Simulation summary

| Formula | System | Method | Remark | Result |
|---|---|---|---|---|
| O-covered Mo(110) (0.50 ML, threefold sites, 2×1) | Cl atom (bonded to 3 Mo of the surface) of adsorbed atomic Cl, coverage = 0.89/nm2 | r²SCAN ΔSCF on r²SCAN+rVV10 geometries | - | core-level Cl 2p3/2 binding energy (from the Fermi level, calibrated to one measured line) 198.89 eV |
| Si(100)-(2×1), with one H on each dimer atom | Cl atom (in Cl3In; bonded to In; one of 2 alike) of reacted InCl3 (inserted into a surface Si-Si bond), coverage 0.85 per nm² | HSE06 ΔSCF on r²SCAN+rVV10 geometries | its lab check passed, but had no case like this; other products may be lower | core-level Cl 2p3/2 binding energy (from the vacuum level of the adsorbate-free surface, calibrated to one measured line) 202.69 eV |